Computed values

DD-PBE0 on HSE06 geometries gives the Ga_Al–Zn_Al complex in alpha-alumina (space group R-3c) (charge +1, spin 1, about C1 symmetry) (remark: HSE06, which gave the structure, may spread the hole too far) a N↑ − N↓ summed over all Al atoms of -0.04 electrons, a N↑ − N↓ summed over all Ga atoms of 0.00 electrons, a N↑ − N↓ summed over all O atoms of 1.90 electrons and a N↑ − N↓ summed over all Zn atoms of 0.14 electrons.
LAK on r²SCAN geometries gives an In atom (bonded to 5 O; 2.32 Å from the defect) at interstitial H (charge -1; as a hydroxyl; nearest metals In at 2.3 Å, In at 2.5 Å, Zn at 2.5 Å, Zn at 2.6 Å and Zn at 2.7 Å) in amorphous multicomponent oxide with In, Ga and Zn cations in a mole ratio of 2:1:3 (remark: such values missed their lab check, which had only other elements; a learned potential made the glass; metals trap two of the electrons, and in HSE06 such forms are almost never as stable as charge +1) a nuclear quadrupole interaction constant C_Q(¹¹⁵In) of 125 MHz.
DD-PBE0 on HSE06 geometries gives Sn on Hf's site next to W on Hf's site in monoclinic HfO2 (space group P21/c) (charge +1, spin 1/2, about C1 symmetry, nucleus: W with 7 O at 1.93 to 2.21 Å, part of the defect and with the most spin) (remark: transition-metal guests' couplings missed their lab check; the orbital term is left out, and may be large; the isotropic part lacks core polarization) an anisotropic ¹⁸³W hyperfine coupling constant b (A∥ = a + 2b) of 37.6 MHz.
B2GP-PLYP-D3(BJ)//ωB97X-D3(BJ) predicts that the gas-phase dissociative ionization e⁻ + Ti(NCO)(NMe2)3 → Ti(NMe2)3⁺ + NCO + 2 e⁻ (remark: not checked against measurements) has a thermodynamic threshold energy at 0 K of 10.63 eV.
r²SCAN molecular dynamics predicts that the recoil ejection of F from the surface of reconstructed a-InGaZnO4 surface with OH, further modified with 5.2 HF per nm² (kick along the outward normal to the F atom, which has 1 F-Zn bond to the surface and lies 0.69 Å below the highest atom, 1.16 nm² cell at 0 K, one trajectory after a recoil of 6.383 eV) (remark: the fragment may still share charge with the slab where its flight was stopped; a learned potential made the glass) has an atomic-sphere magnetic moment of the F at t = 56.75 fs of 0.28 μB, an atomic-sphere magnetic moment of the F at t = 67.25 fs of 0.34 μB and an atomic-sphere magnetic moment of the F at t = 79.25 fs of 0.40 μB.
RPBE on rescaled r²SCAN geometries gives the point defect I_i in tungsten (space group Pm-3n) (under 1 bar each of HI and H2, if no compound forms) (remark: not checked against measurements; the small cell strains the interstitial, raising its energy) a log₁₀ solubility of I (I/host atomic ratio) at 100 °C of -164.6, a log₁₀ solubility of I (I/host atomic ratio) at 400 °C of -93.6 and a log₁₀ solubility of I (I/host atomic ratio) at 800 °C of -60.6.
r²SCAN predicts that an H atom (neighbours Ga at 1.66 Å (which has 4 O), Ga at 1.89 Å (4 O); nearest O at 2.37 and 2.38 Å) at interstitial H (charge -1; as H on metal; nearest metals Ga at 1.7 Å, Ga at 1.9 Å, Ga at 2.8 Å, Ga at 3.2 Å and Ga at 3.3 Å) in Ga2O3 in the amorphous state (remark: such values missed their lab check, which had only other elements; a learned potential made the glass; usually not the lowest form at this charge) has a ²H NMR quadrupolar coupling parameter C_Q of 0.042 MHz and a quadrupolar asymmetry parameter η_Q of 0.67.
LDA on r²SCAN+rVV10 geometries predicts that a short-circuited TiN(111)/AlN(0001)/TiN(111) capacitor with a wurtzite film and Ti-terminated electrodes (8 cation planes thick, rock-salt TiN strained to fit the film, abrupt single-domain model, with 2/3 N added for each outermost cation at its top interface, polarized toward the top interface) (remark: not checked against measurements) has an electric field across the film thickness (negative when opposing the polarisation) of 4.3 MV/cm.